Q: What does PBEsol ΔSCF on r2SCAN+rVV10 geometries give for an F atom (bonded to W; accepting 2 H bonds from O) of intact adsorbed WF6 on β-Si3N4(0001) with 6.0 OH and 6.0 NH per nm² (coverage 0.67 per nm²) (remark: its lab check passed, but had no case like this; the surface is metastable, as it has a lower form; a bond of the surface opens)?
A: The core-level F 1s binding energy (from the vacuum level of the adsorbate-free surface, calibrated to one measured line) is 690.31 eV.

Q: What does ωB97X-D3(BJ) give for the reactant complex (RC) for the ligand-exchange reaction VOCl3 + AlH(CH3)2 → VH(O)Cl2 + Al(CH3)2Cl in the gas phase (singlet)?
A: The Al-Cl distance (bond that the reaction forms) is 3.57 Å and the Al-Cl Mayer bond order (bond that the reaction forms) is 0.00.

Task: estimate the HSE06 result for an O monovacancy near the interface of ZnO(11-20) capped with amorphous Al2O3 (4.2 Å into the amorphous Al2O3 from interface 2, at a site bonded to 3 Al, Fermi level at the VBM of ZnO, against O2 molecules) (remark: one site in one model; not converged with the cell's size; a lower structure may be missing; not checked against measurements).
Answer: formation energy (charge +2) -1.22 eV

Task: estimate the r2SCAN+rVV10 result for the Mg_4 cluster on α-cristobalite SiO2(101) (2.4 OSiMe3/nm², 2.4 OH/nm²) (lowest form found, unreacted with the surface) (remark: this method missed its lab check; an atom lies within the surface; includes the cost of raising sunken adatoms to the surface).
Answer: binding energy per atom against isolated adatoms (positive if bound) 0.35 eV

Q: What does DD-r2SCAN give for a defect pair of a vanadium atom occupying a silicon lattice site and a gallium atom occupying a silicon lattice site in 4H-SiC (P6_3mc) (on the hexagonal site of Si and the quasi-cubic site of Si, net spin 1 μB at charge -1 and 2 μB at charge -2) (remark: the pair isn't bound at some charges; such barriers missed their lab check, and real ones can be far lower)?
A: The classical capture barrier from the configuration-coordinate curves (electron capture at charge -1) is 0.14 eV and the Marcus capture barrier (electron capture at charge -1) is 0.14 eV.

Task: estimate the r2SCAN result for the TiN(111) surface (Fm-3m) (17.1 Å slab, with a stepped cut in a cell of 5.98 × 5.98 Å at 60°, on one of the slab's two faces, for the N atom 2.15 Å below the outermost atom) (remark: r2SCAN probably overstates the clean faces' magnetism).
Answer: Bader charge -1.73 e and shortest N-Ti distance 2.007 Å

Q: What does G0W0@ωB97X-D3(BJ)//ωB97X-D3(BJ) give for gaseous InBr3(CO) (name: tribromo(carbonyl)indium)?
A: The binding energy of occupied level 1 (counted from the highest, with levels of like energy grouped) is 10.7 eV.

Task: estimate the PBEsol on HSE06 geometries result for a scandium atom occupying a zirconium lattice site (Sc_Zr) in monoclinic ZrO2 (P2_1/c) (charge 0, spin 1/2, about C1 symmetry, nucleus: O with 2 Zr at 2.17 to 2.26 Å and 1 Sc at 2.20 Å, with the most spin) (remark: a lower, rearranged state exists).
Answer: isotropic ¹⁷O hyperfine coupling a -18.4 MHz, axial ¹⁷O hyperfine coupling b (A∥ = a + 2b) -76.1 MHz, quadrupole coupling eQVzz/h of ¹⁷O -8.29 MHz and net spin on the atom (in its Voronoi cell) 0.527 electrons

Q: What does ωB97M-V/C-PCM//B3LYP-D4 give for the aqueous cleavage of the Sn-O bond of Sn(OH)-OSnOH (a cluster model of SnO) by OH⁻ (3 further explicit waters, etchant at 1 mol/L, hydrolysis) (remark: this method missed its lab check; no saddle was found, so a constrained structure stands in for it; includes the metal's uptake of water; the metal may hold too few waters; forms with a further bridge, which can be much lower, were left out)?
A: The Gibbs energy of the transition state relative to the separated reactants (Sn-O breaks, 25 °C) is -89.5 kJ/mol.

Task: estimate the r2SCAN result for a nitrogen atom occupying a sulfur lattice site (N_S) in 2H-MoS2 (P6_3/mmc) (2H polytype, at the measured lattice, charge -1, C3v symmetry).
Answer: mean distance from N to 3 Mo neighbours (for the defect's N) 2.018 Å and net spin moment 0 μB

Q: What does RPBE//rev-vdW-DF2 give for Al(N(CH3)2)2(Me-amd) adsorbed on Al/Cu-terminated η2-CuAl(001) (axes b < c < a) (Me-amd: N,N'-dimethylacetamidinate) (remark: the same calculation in rev-vdW-DF2 missed its lab check)?
A: The adsorption energy (negative if bound) is -0.88 eV and the formation energy (against Al(s), CH4(g), NH3(g) and H2(g)) is 7.84 eV.

Q: What does PBE0-D3(BJ) on r2SCAN+rVV10 geometries give for the reaction Si-O + HCl → Si-Cl + H-O of one molecule with one Si-O bond in x = 1.5 composition of a-SiOₓ modeled by Si44O66 (at one 1.66 Å bond picked for a low transition state, with the attacked Si bonded to 3 O and 1 Si, and the leaving O to 2 Si at an angle of 121° to the bond) (remark: the same calculation in r2SCAN+rVV10 missed its lab check on reaction energies; the glass is a bond-switching model)?
A: The reaction energy (from the free gas and the empty glass, negative if favourable) is 0.22 eV.

Task: estimate the r2SCAN on HSE06 geometries result for an yttrium–oxygen defect pair (Y_Al–O_N) in AlN (charge 0, spin 1/2, about C1 symmetry, nucleus: O with 3 Al at 1.83 to 2.01 Å and 1 Y at 2.22 Å, part of the defect, 2.01 Å from the atom with the most spin) (remark: this charge is never the stable one).
Answer: quadrupole coupling eQVzz/h of ¹⁷O 2.64 MHz and net spin on the atom (in its Voronoi cell) 0.079 electrons

Task: estimate the RPBE on rescaled rev-vdW-DF2 geometries result for a layer of atomic O on the Rh(100) surface (5.2 O atoms/nm²) (remark: the same calculation in rev-vdW-DF2 missed its lab check on pure metals).
Answer: mean adsorption energy per O atom (O taken from gaseous H2O minus H2, negative if exothermic) 0.71 eV

Task: estimate the r2SCAN+rVV10 with PBEsol's Born charges and ε∞ result for a rock-salt CaO supercell with 4 of its 16 Ca atoms replaced by Zn (one quasi-random cell, stress-free, space group P1, pseudocubic axes a ≤ b ≤ c, single domain at 0 K and fixed strain) (remark: this method missed its lab check; functionals give different space groups; its force constants are noisier than usual).
Answer: mean static permittivity 28.1, static permittivity along a 30.8, static permittivity along b 31.4 and static permittivity along c 22.0

Task: estimate the r2SCAN result for an In atom (bonded to 6 O; 3.71 Å from the defect) at interstitial H (charge -1; as H on metal; nearest metals In at 1.8 Å, Ga at 2.3 Å, In at 2.9 Å, In at 2.9 Å and In at 3.7 Å) in amorphous multicomponent oxide with In, Ga and Zn cations in a mole ratio of 10:1:1 (remark: such values missed their lab check, which had only other elements; a learned potential made the glass; usually not the lowest form at this charge).
Answer: quadrupole coupling C_Q of ¹¹⁵In 387 MHz and field-gradient asymmetry η 0.21

Task: estimate the HSE06 result for a silver atom occupying a titanium lattice site (Ag_Ti) in tetragonal TiSrO3 (I4/mcm) (charge 0, spin 1/2, about C1 symmetry, nucleus: O with 1 Ti at 1.85 Å, 1 Ag at 2.11 Å and 2 Sr at 2.58 to 2.64 Å, 2.11 Å from the atom with the most spin) (remark: this charge is never the stable one; some of the distortion may be the host's own).
Answer: principal ¹⁷O hyperfine value (smallest in size) -53.4 MHz, principal ¹⁷O hyperfine value (middle in size) -53.4 MHz, principal ¹⁷O hyperfine value (largest in size) -145 MHz and core-polarization part of the isotropic ¹⁷O hyperfine coupling 26.2 MHz

Task: estimate the r2SCAN+rVV10//rev-vdW-DF2 result for the reaction Si2Cl6* → SiCl2SiCl3* + Cl* on Co/Si-terminated CoSi(100) precovered with 1.9 (EtCp) per nm² (1.56 nm² cell) (remark: the same calculation in rev-vdW-DF2 missed its lab check on clean surfaces' barriers; the slab's lower magnetic state isn't used; the clean surface's cell may differ in width).
Answer: energy of the transition state less that on the clean surface, both relative to the gas 0.31 eV

Task: estimate the ωB97M-V//ωB97X-D3(BJ) result for the gas-phase conversion of MoH2Cl2 to MoH3Cl via protonolysis by H2 with release of HCl (remark: this method missed its lab check on transition metals' reaction enthalpies).
Answer: reaction enthalpy at 298 K 136.7 kJ/mol, Gibbs energy of reaction at 100 °C and 1 bar 130.6 kJ/mol, Gibbs energy of reaction at 200 °C and 1 bar 129.1 kJ/mol, Gibbs energy of reaction at 300 °C and 1 bar 127.7 kJ/mol and Gibbs energy of reaction at 400 °C and 1 bar 126.3 kJ/mol

Task: estimate the harmonic transition-state theory on RPBE//rev-vdW-DF2 result for the reaction MoH2Cp2* → MoHCp2* + H* on Mo(110) precovered with 6.8 O per nm² (1.75 nm² cell) (remark: an adsorbate's ring lies on the surface, and has nearly left its metal; may be too fast, as any rise to the separated fragments isn't counted).
Answer: log10 of the forward rate constant in s⁻¹ (200 °C) 11.6, log10 of the forward rate constant in s⁻¹ (300 °C) 11.9 and log10 of the forward rate constant in s⁻¹ (400 °C) 12.1

Q: What does r2SCAN+rVV10 give for the band of the bend of CH bonded to two C and Hf (mixed with the C-C stretch of CH bonded to two C and Hf; the highest in wavenumber of 6 such; 4 modes per cell) at the reacting site after the step O-H* + HfCp2Cl2 → O-Hf(C5H5)2Cl* + HCl on hydroxylated (-111)-oriented monoclinic HfO2 surface with 2.3 × 10¹⁴ terminal and 2.3 × 10¹⁴ bridging OH per cm² (1.3 nm² cell) (remark: the product may have lower forms)?
A: The share of the named motion in the band is 59 %.

Task: estimate the HSE06 result for an arsenic interstitial defect (As_i) in GaP (charge -1) (remark: from a small supercell, whose images affect the defect strongly).
Answer: distance from As to Ga (the 3rd nearest Ga) 2.84 Å, stretching force constant between As and Ga (the 3rd nearest Ga) 1.7 eV/Å², distance from As to P (the 2nd nearest P) 2.96 Å and stretching force constant between As and P (the 2nd nearest P) 1.8 eV/Å²

Task: estimate the PBEsol on HSE06 geometries result for a cobalt interstitial defect (Co_i) in zinc-blende SiGe (an ordered alloy, charge 0, spin 3/2, about Td symmetry, nucleus: Ge with 4 Si at 2.40 to 2.43 Å and 1 Co at 2.80 Å, 2.8 Å from the atom with the most spin, mean of 6 alike) (remark: not a gapped ground state in this method; the isotropic part lacks core polarization).
Answer: isotropic ⁷³Ge hyperfine coupling a -5.56 MHz and axial ⁷³Ge hyperfine coupling b (A∥ = a + 2b) 0.29 MHz

Q: What does r2SCAN+rVV10 give for a surface Al atom (bonded to 8 Al, and to W of the adsorbate; 0.1 Å below the adsorbate-free surface's top heavy atom) beside the adsorbed product of the step WCl4* → WCl3* + Cl* (earlier: WCl5 dissociates at its bond to Cl) on clean Al(111) (coverage 0.91 per nm²) (remark: the product may have lower forms)?
A: The shortest bond length Al-Al is 2.56 Å, the longest bond length Al-Al is 3.02 Å and the bond length Al-W (to the adsorbate) is 2.56 Å.